## Ga<sub>3</sub>Al<sub>2</sub>P<sub>3</sub>Sb<sub>2</sub> (Imm2, No. 44)
N12-SX results
calculated electronic band gap: 1.42 eV

## CaRhSb<sub>2</sub> (P4/nmm, No. 129), (100) surface, 10.8 Å film
HSE06 results
calculated electronic band gap: 0.00 eV

## LuCuSrSe<sub>3</sub> (Cmcm, No. 63)
r²SCAN results
calculated electronic band gap: 1.37 eV

## ScPdP (P-62m)
HISS results
calculated electronic band gap: 0.00 eV

## silver(II) triflate (P-1, No. 2), atomically thin sheet, 2 layers
HSE06+D3(BJ) results
calculated electronic band gap: 0.00 eV

## TaNi<sub>4</sub>Ga (C2/m, No. 12), (010) surface, 3.9 Å film
PBEsol results
calculated electronic band gap: 0.00 eV

## Cu4InGaAl2S8 (Amm2)
HLE16 results
calculated electronic band gap: 1.78 eV

## MgRuNiGa (F-43m, No. 216), (110) surface, 10.5 Å film
HSE06 results
calculated electronic band gap: 0.00 eV

## Zr3RuZn2 (P-3m1)
SCAN+rVV10 results
calculated electronic band gap: 0.00 eV

## Po (R-3m), (10-10) surface, 8.2 Å film
HSE06 results
calculated electronic band gap: 0.00 eV
expt.: bulk Po (β, simple rhombohedral, R-3m): band gap 0 eV (metallic, no gap)

## VMo<sub>3</sub> (Fm-3m, No. 225)
HISS results
calculated electronic band gap: 0.00 eV

## Mg<sub>3</sub>Si<sub>2</sub> (P4/mbm, No. 127)
LAK results
calculated electronic band gap: 0.00 eV

## MgNb2Ir3 (P4/mmm), (110) surface, 4.1 Å film
HSE06 results
calculated electronic band gap: 0.00 eV

## MnPdTe<sub>4</sub>, (010)-oriented film, about 8 Å thick ({11-20} on the underlying hexagonal axes)
HSE06 results
calculated electronic band gap: 0.00 eV

## SrAu4CuGa2 (R-3m), (10-10) surface, 3.8 Å film
HSE06 results
calculated electronic band gap: 0.00 eV

## Rb2CuAuCl2Br4 (I4/mmm), (100) surface, 14.8 Å film
HSE06 results
calculated electronic band gap: 1.16 eV

## Zr<sub>6</sub>In<sub>4</sub>AlGa (I4/mmm, No. 139)
HISS results
calculated electronic band gap: 0.00 eV

## Mg<sub>2</sub>Rh (P-62m, No. 189)
HSEsol results
calculated electronic band gap: 0.00 eV

## BaAl<sub>2</sub>Te<sub>4</sub> (P4/nbm, No. 125), (100) surface, 4.2 Å film
HSE06 results
calculated electronic band gap: 2.85 eV

## CdHgZn<sub>3</sub>S<sub>5</sub> (Pm, No. 6)
HSE06 results
calculated electronic band gap: 2.11 eV

## Mo<sub>5</sub>WFe<sub>2</sub>S<sub>8</sub> (P1, No. 1)
HSE06 results
remark: doubtful: the cells may be in different spin or electronic states, so their differences needn't come from the stated change
calculated electronic band gap: 0.95 eV

## Ba<sub>3</sub>CuIn (C2/m, No. 12)
HSEsol results
calculated electronic band gap: 0.00 eV

## Hf<sub>2</sub>Te<sub>3</sub> (P2<sub>1</sub>/m, No. 11), (010) surface, 9.7 Å film
r²SCAN results
calculated electronic band gap: 0.00 eV

## MgScPd6 (P4/mmm)
HSE06 results
calculated electronic band gap: 0.00 eV